Computed values

formula & case & method & remark & enthalpy minus the summed enthalpies of the isolated reactants, all at 298 K [kJ mol⁻¹] \\
\hline
intermediate in the gas-phase ligand metathesis Ta(CH$_3$)$_2$Br$_3$ + Al(CH$_3$)$_3$ → Ta(CH$_3$)$_3$Br$_2$ + Al(CH$_3$)$_2$Br & spin singlet, original and newly formed bonds coexisting & r2SCAN-D4//ωB97X-D3(BJ) & not checked against measurements & -25.9 \\
entrance-channel complex of the gas-phase MoF$_5$ + SiH$_2$Cl$_2$ → Mo(SiHCl$_2$)F$_4$ + HF silylation & 2S+1 = 2 & r2SCAN-D4//ωB97X-D3(BJ) & not checked against measurements & -32.0 \\
pre-reactive complex for the protonolysis reaction WO(NH$_2$)F$_3$ + NH$_3$ → WO(NH$_2$)$_2$F$_2$ + HF in the gas phase & calculated as a singlet & r2SCAN-D4//ωB97X-D3(BJ) & not checked against measurements & -94.3 \\
product complex (PC) for the ligand exchange GaHF$_2$(g) + AlH$_3$(g) → GaH$_2$F(g) + AlH$_2$F(g) & calculated as a singlet & PW6B95-D3(BJ)//ωB97X-D3(BJ) & not checked against measurements & -283.4 \\
reactant complex of the gas-phase abstraction Al(CH3CH(CH3)O)(CH3)2 + F → Al(CH3CH(CH3)O)(CH2)(CH3) + HF & 2S+1 = 2 & ωB97M-V//ωB97X-D3(BJ) & not checked against measurements & -340.4 \\
pre-reactive complex for the protonolysis reaction Ga(CH$_3$O)$_2$(CH$_3$) + CH$_3$OH → Ga(CH$_3$O)$_3$ + CH$_4$ in the gas phase & calculated as a singlet & r2SCAN-D4//ωB97X-D3(BJ) & not checked against measurements & -68.0 \\
product complex of the gas-phase abstraction Ru(C6H6)(chd) + F → Ru(cyclo[CH2CHCHCHCHCH])(C6H6) + HF & doublet; chd: 1,3-cyclohexadiene & PBE0-D3(BJ)//ωB97X-D3(BJ) & not checked against measurements & -232.0 \\
product complex (PC) for the ligand exchange Ta(CH$_3$)$_2$Br$_3$(g) + Al(CH$_3$)$_3$(g) → Ta(CH$_3$)$_3$Br$_2$(g) + Al(CH$_3$)$_2$Br(g) & calculated as a singlet & ωB97M-V//ωB97X-D3(BJ) & not checked against measurements & -76.6 \\